Simulation summary

Calculations on Ruddlesden–Popper Ba3Zr2O7 with PBEsol (remark: doubtful) yield a directional harmonic mean hole mass ⟨1/m_h*⟩⁻¹ of 1.441 m_e.
Calculations on Li2Ta2P3Cl3 [Amm2] with PBEsol yield a formation enthalpy of -0.65 eV/atom.